Simulation summary

Task: estimate the HSE06 hybrid DFT result for interstitial H near the interface of SiO2 on the polar faces of 4H-SiC (2.4 Å into the 4H-SiC from interface 2, the C face, (000-1), of 4H-SiC against SiO2, bonded to 1 C + 1 Si at charge +1, bonded to 1 C at charge -1) (remark: one site in one model; this method missed its lab check).
Answer: isotropic C-13 hyperfine coupling of the atom with the largest spin density, charge state 0 66.2 MHz